- amorphous InGaZnO_x (In/Ga/Zn molar ratio 2/1/1), In atom (bonded to 6 O; 3.60 Å from the defect) at an O vacancy (charge +2; the missing O was bonded to 1 In and 2 Ga; nearest metals Ga at 1.7 Å, Ga at 2.2 Å, In at 2.3 Å, Zn at 3.1 Å and In at 3.3 Å): DFT-r2SCAN (remark: not checked against measurements; a learned potential made the glass; includes a lasting rearrangement of the glass; without the cell's charged background, about 0.2 eV higher per unit of positive charge; with the core hole its sign may differ) initial-state In 1s binding energy relative to the average for indium in the defect-free film -0.23 eV, initial-state In 1s core-level shift (CLS) from the same atom's binding energy in the pristine structure -0.27 eV
- a-InGaZnO₄ obtained at a quenching rate of 3 K ps⁻¹, In atom (neighbours O at 2.13, 2.16, 2.18 and 2.19 Å; H at 1.78 Å; nearest metal Zn at 3.13 Å; 1.78 Å from the defect) at interstitial H (charge -1; as H on metal; nearest metals In at 1.8 Å, Zn at 2.5 Å, Ga at 2.9 Å, In at 3.1 Å and Ga at 3.1 Å): DFT-r2SCAN (remark: not checked against measurements; a learned potential made the glass; usually not the lowest form at this charge; includes a lasting rearrangement of the glass; without the cell's charged background, about 0.2 eV higher per unit of positive charge; with the core hole its sign may differ) initial-state In 1s binding energy relative to the average for indium in the defect-free film -0.08 eV, initial-state In 1s core-level shift (CLS) from the same atom's binding energy in the pristine structure -0.51 eV
- amorphous In-Ga mixed oxide with a molar In-to-Ga ratio of 1:2, In atom (bonded to 5 O; 3.64 Å from the defect) at interstitial H (charge +1; as a hydroxyl; nearest metals Ga at 2.4 Å, Ga at 2.5 Å, In at 2.5 Å, Ga at 2.6 Å and In at 2.8 Å): DFT-r2SCAN (remark: not checked against measurements; a learned potential made the glass; without the cell's charged background, about 0.2 eV higher per unit of positive charge; with the core hole its sign may differ) initial-state In 1s binding energy relative to the average for indium in the defect-free film -0.09 eV, initial-state In 1s core-level shift (CLS) from the same atom's binding energy in the pristine structure 0.17 eV
- amorphous In-Zn oxide (In:Zn = 5:1), In atom (bonded to 6 O; to 7 O without the defect; 3.69 Å from the defect) at an O vacancy holding one H (charge +1; as H on metal; the missing O was bonded to 1 In and 2 Zn; nearest metals Zn at 1.8 Å, Zn at 1.9 Å, In at 2.0 Å, In at 3.2 Å and In at 3.7 Å): DFT-r2SCAN (remark: not checked against measurements; a learned potential made the glass; without the cell's charged background, about 0.2 eV higher per unit of positive charge; with the core hole its sign may differ) initial-state In 1s binding energy relative to the average for indium in the defect-free film 0.18 eV, initial-state In 1s core-level shift (CLS) from the same atom's binding energy in the pristine structure -0.07 eV